1. Ta3TiC4 (Pmmm), +1.5% uniaxial strain along [010]: PBE longest center-to-vertex distance in the C coordination polyhedron 2.259 Å, mean strain normal to the load axis -0.197 %